First-principles data

At the r2SCAN level, Zr substituting for Ti (next to 5 C and 1 N) in TiHfCN in P4mm (1 in 12) shows a substitution energy E_sub of 0.01 eV.
At the rVV10 level, the Au_Cu defect in orthorhombic CuSiO3 in No. 51 (1 in 6) (remark: not the ground state) shows a substitution energy E_sub of 2.28 eV.
According to PBEsol, the Zr_Ta defect in orthorhombic tantalum iridium silicide TaIrSi in No. 62 (1 in 8) has a substitution energy E_sub of -0.94 eV.
At the HSE06 level, the Bi_W defect in triclinic CuWO4 in No. 2 (1 in 4) (remark: not the ground state) shows a substitution energy E_sub of 8.20 eV.
According to PBEsol, Mn substituting for Mg in Mg4LaZn8 in C2/m (1 in 8) has a substitution energy E_sub of 0.87 eV.
According to MACE-MPA-0 (machine-learned potential), the Se_As defect (4-fold site) in rhombohedral potassium cadmium zinc arsenide KCd2Zn2As3 in No. 166 (1 in 12) has a substitution energy E_sub of -0.68 eV.
According to HSE06+D3(BJ), the Br_Se defect in hexagonal Mo2S2SeTe in No. 187 (1 in 6) (remark: doubtful: it includes the strain energy of another functional's geometry) has a substitution energy E_sub of 1.34 eV.
At the r2SCAN level, the Al_Fe defect in alpha-Fe (1 in 32) (remark: doubtful: it includes the strain energy of another functional's geometry) shows a substitution energy E_sub of -0.97 eV.
At the r2SCAN+SOC level, the Zn_Cu defect (site 1 of 3) in trigonal intermetallic AgCu3Al6 in No. 156 (1 in 12) shows a substitution energy E_sub of 1.09 eV.
According to PET-OMat-S (machine-learned potential), Mo substituting for Ta in Ta2Mn3Ge in R-3m (1 in 8) has a substitution energy E_sub of 0.44 eV.
At the r2SCAN+rVV10 level, the Pb_In defect (site 2 of 4) in trigonal In4Ga2AsSb5 in No. 156 (1 in 12) (remark: doubtful) shows a substitution energy E_sub of 0.97 eV.
At the PBEsol level, the Y_Cr defect in C40 CrSi2 (1 in 9) shows a substitution energy E_sub of 3.25 eV.
According to r2SCAN, the Au_Ag defect (site 2 of 2) in rhombohedral sodium scandium silver chloride NaScAg2Cl6 in No. 146 (1 in 8) has a substitution energy E_sub of 1.31 eV.
At the r2SCAN level, the Mn_Pt defect in tetragonal intermetallic PtAuAgZn in No. 99 (1 in 8) shows a substitution energy E_sub of 0.23 eV.
According to r2SCAN+rVV10, the Pd_Rh defect in monoclinic intermetallic La3Ir7Rh2 in No. 12 (1 in 6) (remark: doubtful: it includes the strain energy of another functional's geometry) has a substitution energy E_sub of -0.16 eV.
At the MACE-MPA-0+D3(BJ) (machine-learned potential) level, Zn substituting for Ag in YAgS2 in P3m1 (1 in 9) shows a substitution energy E_sub of -0.17 eV.